Q: What does DFT-HSE06 give for a (11-20)-oriented surface of MgCd4S3Se2 [R3m, no. 160] (6.3 Å film)?
A: The average distance from each atom to its closest neighbor is 2.495 Å, the film thickness (nucleus to nucleus) is 4.727 Å and the closest atom–atom distance is 2.371 Å.